Simulation summary

According to r2SCAN on r2SCAN+rVV10 geometries, a surface Pd atom (bonded to 9 Pd, and to O of the adsorbate; 0.1 Å above the adsorbate-free surface's top heavy atom) beside intact adsorbed HCOOH on adsorbate-free Pd(111) (coverage 0.95 per nm²) has a Bader charge of Pd (ground state) of 0.13 e and a Bader charge of Pd (with the core hole, counting its charge) of 0.28 e.